DFT results

| Crystal | Symmetry | System | Method | Remark | Unit-cell parameter a [Å] | Mean dopant–neighbour distance over the 8 closest atoms [Å] | Lattice volume change on a per-atom basis [%] |
|---|---|---|---|---|---|---|---|
| AlCoMn₂ | F4̄3m, cubic | As_Co, sublattice concentration 1/8 | r2SCAN meta-GGA | doubtful: the run may have ended in a false, metastable or unconverged electronic or spin state | 6.016 | 2.729 | 5.589 |